Calculated properties

According to r2SCAN, the (001) surface of SrVN2 [P21/c] (ending in Sr over N) has a theoretical band gap at the surface of 0.00 eV.
At the r2SCAN+U level, the monoclinic Na2VO8P2 (100) surface [P2_1/c, no. 14] (outermost layer O (out of NaO), subsurface Na (out of NaO) and OP) shows a mean of the two principal surface stresses (tension positive) of 0.5 N/m.
According to r2SCAN, the tetragonal Ru2TaSc (001) surface [P4/mmm, no. 123] (outermost layer half a plane of Sc, subsurface Ru) has an outward relaxation of surface Sc atoms relative to the slab center of -0.17 Å.
According to r2SCAN with HSE06 band edges, the O_i defect in monoclinic Bi2Ba2O5 [P2_1/c, no. 14] (defect formation energy minimized over growth conditions) (remark: further charges may be stable) has a formation energy ΔEf with the Fermi level at the center of the bandgap of 1.04 eV.
At the r2SCAN level, the monoclinic BaN6 (001) surface [P2_1/m, no. 11] (outermost layer N, subsurface N, N and Ba, from the bulk band edges) shows a VBM depth below vacuum of 6.18 eV.
At the HSE06 level, the (110) surface of AgAlTeSe [Cc] (ending in Ag over Te, from the bulk band edges) shows a CBM depth below vacuum of 3.62 eV.
At the r2SCAN level, the tetragonal Zr3GeO8 (101) surface [I-42m, no. 121] (outermost layer O, subsurface Zr, from the bulk band edges) shows a VBM depth below vacuum of 6.56 eV.
At the r2SCAN+U level, the orthorhombic VP2O7 (010) surface [Fdd2, no. 43] (outermost layer O, subsurface P) shows a γ_surf of 0.77 J m-2.
At the r2SCAN+rVV10 level, ScPSe2S2 [P-1] shows an energy above hull (E_hull) of 6 meV atom⁻¹, a cohesive energy of 4.19 eV/atom and a theoretical density of 3.54 g/cm³.
At the r2SCAN level, the orthorhombic Li4GeO4 (111) surface [Cmcm, no. 63] (outermost layer Li, subsurface O and 2 Li, from the bulk band edges) shows a VBM depth below vacuum of 5.17 eV.
According to r2SCAN+U, a random mixed crystal of Sr2V0.25Mn0.75O4 [I4/mmm, no. 139] has an energy of mixing of -5.5 meV atom⁻¹, an alloy interaction parameter of -0.206 eV per shared site, a theoretical density of 5.31 g/cm³ and an excess volume over the linear Vegard interpolation between end members of 1.2 %.
According to PBE0, a nearest-neighbor V_O–Al_Ga pair in monoclinic ZnGaInO4 [P2/m, no. 10] (ordered alloy phase) has a binding energy Eb ((Al_Ga–V_O)^{••} formed from Al_Ga^{×} + V_O^{••}, positive = bound) of 0.09 eV and a binding energy Eb ((Al_Ga–V_O)^{×} formed from Al_Ga^{×} + V_O^{×}, positive = bound) of 0.06 eV.